DFT results

vdW-DF-cx predicts that SrPbGe$_2$O$_6$ (P4/mmm, tetragonal) (remark: doubtful: the average over energy may be far from the value at the Fermi level itself, and can even change the other way) has a DOS within ~0.4 eV of E$_F$ of 0.024 states/eV per atom.
DFT (r2SCAN) gives O replacing N (O$_{\mathrm{N}}$) (next to 2 Ga and 2 In) in In$_2$GaN$_2$As (C2, monoclinic) (1 in 10) a DOS within ~0.4 eV of E$_F$ of 0.083 states/eV per atom.
LAK predicts that AgRh (P4/mmm, tetragonal) has a DOS within ~0.4 eV of E$_F$ of 0.854 states/eV per atom, a spin polarization around the Fermi energy of -62.84 % and a largest atomic spin magnetic moment of 1.244 Bohr magnetons.
TPSS gives HfZr$_2$Ti$_2$N$_5$ (I4/mmm, tetragonal) a DOS within ~0.4 eV of E$_F$ of 0.401 states/eV per atom.
DFT (PBEsol) predicts that a neutral Li vacancy defect (Vac$_{\mathrm{Li}}$) (next to 3 Ag, 3 Al, 7 Li and 1 Sn) in AgLi$_5$AlSn (R3m, rhombohedral) (32-atom cell) has a DOS within ~0.4 eV of E$_F$ of 0.340 states/eV per atom.
DFT (LDA) predicts that a neutral Si vacancy defect (Vac$_{\mathrm{Si}}$) (site 1 of 3) in ZrTi$_3$Si$_8$ (C222, orthorhombic) (24-atom cell) has a DOS within ~0.4 eV of E$_F$ of 0.497 states/eV per atom.
DFT (PBEsol) gives Pt$_2$Cu$_2$TeS$_3$ (I4/mmm, tetragonal) a DOS within ~0.4 eV of E$_F$ of 0.514 states/eV per atom.
DFT (r2SCAN) gives Pt substituting for Pd in C15 Laves phase BaPd2 (Fd-3m) (1 in 16) a DOS within ~0.4 eV of E$_F$ of 0.242 states/eV per atom.
DFT (r2SCAN) predicts that Sb replacing Si (Sb$_{\mathrm{Si}}$) (next to 4 Ni, 1 Pd, 1 Pt and 4 Si) in PtPd$_2$NiSi$_4$ (P4mm, tetragonal) (under -2.4% of biaxial strain in the (001) plane, 25% Sb) has a DOS within ~0.4 eV of E$_F$ of 0.396 states/eV per atom.
PBE+D3(BJ) predicts that Cl replacing S (Cl$_{\mathrm{S}}$) (next to 3 Mo) in TiMoS$_4$ (P$\bar{6}$m2, hexagonal) (25% Cl) (remark: doubtful) has a DOS within ~0.4 eV of E$_F$ of 0.600 states/eV per atom.
DFT (PBE) gives Cd replacing Sn (Cd$_{\mathrm{Sn}}$) in Ni$_2$AuSn (P4/mmm, tetragonal) (1 in 8) a DOS within ~0.4 eV of E$_F$ of 0.573 states/eV per atom.
DFT (PBEsol) gives Cu replacing Fe (Cu$_{\mathrm{Fe}}$) in FePdPb$_4$ (I422, tetragonal) (25% Cu) a DOS within ~0.4 eV of E$_F$ of 0.656 states/eV per atom, a spin polarization around the Fermi energy of -36.48 %, a net magnetic moment of the simulation cell (spin only) of 7.389 Bohr magnetons and a largest atomic spin magnetic moment of 2.600 Bohr magnetons.
DFT (r2SCAN) gives Ge$_2$Si$_2$C (R3m, rhombohedral) a DOS within ~0.4 eV of E$_F$ of 0.124 states/eV per atom.
revPBE predicts that Br substituting for Te (7-fold site) in Rh3Te2 (Cmcm) (25% Br) has a DOS within ~0.4 eV of E$_F$ of 0.710 states/eV per atom.
DFT (r2SCAN) predicts that Br replacing S (Br$_{\mathrm{S}}$) (next to 3 W) in NbWS$_4$ (P$\bar{6}$m2, hexagonal) (1 in 16) has a DOS within ~0.4 eV of E$_F$ of 0.349 states/eV per atom.
GFN1-xTB (tight binding) predicts that a neutral native C interstitial (C$_{\mathrm{i}}$) in Ge$_7$C (P$\bar{4}$3m, cubic) (32-atom cell) has a DOS within ~0.4 eV of E$_F$ of 0.233 states/eV per atom.
DFT (PBEsol) gives a Zn substitutional (Zn$_{\mathrm{Au}}$) in fcc Au (1 in 27) (remark: doubtful) a DOS within ~0.4 eV of E$_F$ of 0.302 states/eV per atom.
vdW-DF2 predicts that a neutral Cr vacancy in rutile CrO2 (P42/mnm) (24-atom cell) has a DOS within ~0.4 eV of E$_F$ of 0.351 states/eV per atom, a spin polarization around the Fermi energy of 90.53 %, a net magnetic moment of the simulation cell (spin only) of 10 Bohr magnetons and a largest atomic spin magnetic moment of 1.905 Bohr magnetons.
DFT (PBE) predicts that TiNb$_2$Al$_9$ (C2/m, monoclinic) has a DOS within ~0.4 eV of E$_F$ of 0.272 states/eV per atom.
PBE+rVV10L predicts that P replacing C (P$_{\mathrm{C}}$) in V$_2$AlC MAX phase (P6$_3$/mmc, hexagonal) (1 in 8) has a DOS within ~0.4 eV of E$_F$ of 0.612 states/eV per atom.
DFT (PBEsol) gives LiIrGa2 (I4/mmm) (under +1.5% of biaxial strain in the (001) plane) a DOS within ~0.4 eV of E$_F$ of 0.384 states/eV per atom.
DFT (PBEsol) gives a neutral C vacancy defect (Vac$_{\mathrm{C}}$) (next to 4 Ta and 2 Zr) in ZrTa$_4$C$_5$ (I4/m, tetragonal) (30-atom cell) a DOS within ~0.4 eV of E$_F$ of 0.325 states/eV per atom.
DFT (r2SCAN) gives CN2Nb2W (P3m1, trigonal) a DOS within ~0.4 eV of E$_F$ of 0.143 states/eV per atom.
DFT (r2SCAN) predicts that F replacing O (F$_{\mathrm{O}}$) in rutile-type RhO$_2$ (6.25% F) (remark: doubtful: the average over energy may be far from the value at the Fermi level itself, and can even change the other way) has a DOS within ~0.4 eV of E$_F$ of 0.544 states/eV per atom.